Simulation summary

At the r2SCAN with independent particles and HSE06's gap level, ilmenite SnCdO3 (R-3) (gap: HSE06, wavelength: 589, thickness: 500) shows a spread in the absorption edge across light polarizations of 0.07 eV, an absorption coefficient at 589 nm of 0.00 per μm, a photovoltaic efficiency limit for an absorber thickness of 500 nm of 2.7 %, an ion-clamped dielectric constant within the independent-particle approximation (IPA) of 3.95 and a reciprocal dispersive power of 21.4.
At the r2SCAN+U with independent particles and HSE06's gap level, MnHfO3 (R3c) (gap: HSE06, wavelength: 589, thickness: 500) shows a spread in the absorption edge across light polarizations of 0.23 eV, an absorption coefficient at 589 nm of 0.00 per μm, a photovoltaic efficiency limit for an absorber thickness of 500 nm of 0.0 %, an ion-clamped dielectric constant within the independent-particle approximation (IPA) of 4.10 and a reciprocal dispersive power of 36.7.
According to r2SCAN with independent particles and r2SCANh's gap, Zn6Cu12PbGe5S24 (C2) (gap: own, wavelength: 589, thickness: 500) has a spread in the absorption edge across light polarizations of 0.09 eV, an absorption coefficient at 589 nm of 7.96 per μm, a photovoltaic efficiency limit for an absorber thickness of 500 nm of 30.1 % and an ion-clamped dielectric constant within the independent-particle approximation (IPA) of 8.40.